a single Cu adatom on Mo(110) with Ge in a quarter of its top layer
functional: r²SCAN+rVV10
remark: the added element's arrangement is assumed
shortest distance to an Mo atom at the most stable adsorption site: 2.58 Å
elevation above the unadsorbed surface's outermost atom at the energetically lowest site: 1.73 Å
Bader charge at the most stable site: -0.24 e
magnitude of the adatom's Hirshfeld magnetic moment (spin only) at the lowest-energy site: 0.00 μB

short-circuited Al(111)/HfO2(111)/Al(111) capacitor with the film in the ferroelectric Pca2_1 phase, 6 cation planes thick, fcc Al strained to fit the film, abrupt single-domain model, polarization counted from cubic fluorite
functional: PBEsol on r²SCAN+rVV10 geometries
remark: the same calculation in HSE06 missed its lab check
Schottky barrier for electrons ΦBn (P away from the contact): 1.07 eV
EC − EF at the interface that the polarisation points towards: 1.22 eV
hole Schottky barrier height with polarization pointing away from the interface: 3.31 eV
Schottky barrier for holes ΦBp (P toward the contact): 3.15 eV

gas-phase ion-pair formation e⁻ + CoCp(PH3) → Co(PH3)⁺ + Cp⁻ + e⁻
functional: ωB97M-V//ωB97X-D3(BJ)
remark: not checked against measurements
0 K thermochemical threshold energy: 7.80 eV

amorphous SiO2 with 4.1 OH per nm², reaction O-H* + HfI4 → O-HfI3* + HI, 1.45 nm² cell, gas at 10 Pa
functional: transition-state theory on HSE06-D3(BJ)//r²SCAN+rVV10
remark: r2SCAN+rVV10 missed its lab check on sticking probabilities; one patch of a glass that a learned potential made; the adsorbed and transition states count from slightly different forms of the surface; the slab has a lower form
log10 of the site-normalised net rate (s⁻¹) at 150 °C, parallel reactions not considered: 4.0
log10 of the site-normalised net rate (s⁻¹) at 250 °C, parallel reactions not considered: 3.9
log10 of the site-normalised net rate (s⁻¹) at 350 °C, parallel reactions not considered: 3.9
log10 of the site-normalised net rate (s⁻¹) at 450 °C, parallel reactions not considered: 3.9

beta-Ga2O3 in C2/m, #12, Li replacing Ga, tetrahedral Ga site, charge -2, no free-carrier scattering, 1e20 defects/cm³
functional: r²SCAN + T-matrix and Boltzmann transport
remark: this method missed its lab check on dopants that give free carriers; the change in the bonds probably reaches beyond the atoms calculated; the longest shear waves are probably too slow
⟨τph-def⁻¹⟩ at 1 THz (mass difference only): 0.061 ns⁻¹

Si(100)-(2×1):H with one H on each dimer atom, etch step (*O)(*Si)(*SiH)SiH + H2O2(g) → (*O)(*SiH)SiH(OH) + *Si(OH) (H2O2 breaking the Si-Si back bond; O inserted in one of its back bonds), 1.18 nm² cell
functional: ωB97M-V//r²SCAN+rVV10
remark: not checked against measurements
energy change from the separated reactants to the product: -5.11 eV

Ru2Al3 in I4/mmm, Ru on Al's site, the 4e Al site
functional: RPBE + dilute-defect thermodynamics
remark: not checked against measurements; it's magnetic in only some functionals
effective defect formation energy in the stoichiometric compound at low temperature: 1.79 eV

shorted FeCAP made of (001)-oriented Pca21 Hf0.5Zr0.5O2 and Mo(110) electrodes, 8 cation planes thick, ordered alloy, bcc Mo strained to fit the film, abrupt single-domain model, polarization counted from cubic fluorite, with 1/2 O added for each outermost cation at its top interface, polarized away from the top interface
functional: PBEsol on r²SCAN+rVV10 geometries
remark: the same calculation in HSE06 missed its lab check
Schottky barrier for electrons ΦBn (P away from the contact): 1.18 eV
EC − EF at the interface that the polarisation points towards: 1.16 eV
hole Schottky barrier height with polarization pointing away from the interface: 2.85 eV
Schottky barrier for holes ΦBp (P toward the contact): 2.88 eV